Calculated properties

With HSE06, we obtain for Ir on Al's site in wurtzite AlN (P63mc) (charge +1, spin 1/2, about C1 symmetry, nucleus: Al with 4 N at 1.88 to 1.89 Å, 3.23 Å from the atom with the most spin) (remark: the isotropic part lacks core polarization) a smallest-magnitude principal value of the ²⁷Al hyperfine tensor of 19.8 MHz, an aluminum-27 A-tensor principal value ranked second by magnitude of 20.1 MHz and a largest-magnitude principal value of the ²⁷Al hyperfine tensor of 26.2 MHz.